We ran GGA-PBEsol on CeB6 (Pm-3m) and found that its lowest zone-center optical phonon frequency (negative if imaginary) is 177.2 cm⁻¹.

We ran r²SCAN on HfZr3S8 (Amm2) and found that its me* is 0.24 m_0.

We ran GGA-PBE on CdPbS2 (P4/mmm) (at 4 GPa) and found that its lattice constant a is 4.004 Å, its lattice parameter c is 5.649 Å, its crystal density is 7.036 g/cm^3 and its average nearest-neighbor distance ⟨dNN⟩ is 2.824 Å.

When B11 ZrAg is calculated with MEAM (force field), the B0 is 103 GPa.